When an N dangling bond (backed by three Ga) with S in place of the N near the interface of SiO2 on the polar faces of GaN (depth 1.0 Å in the GaN, N-polar (000-1) face against SiO<sub>2</sub>, interface 2) is calculated with hybrid DFT (HSE06) (remark: one site in one model; not checked against measurements), the passivation reaction energy (negative if exothermic) exchanging atoms with orthorhombic S8 and N2 molecules (Fermi level at mid-gap of GaN) is -1.61 eV.
When an N dangling bond (backed by three Ga) with S in place of the N near the interface of Al2O3 on GaN(0001) (depth 1.3 Å in the GaN, N-polar (000-1) face against Al<sub>2</sub>O<sub>3</sub>, interface 2) is calculated with DFT (r2SCAN) (remark: one site in one model; not checked against measurements), the passivation reaction energy (negative if exothermic) exchanging atoms with orthorhombic S8 and N2 molecules (Fermi level at mid-gap of GaN) is -1.49 eV.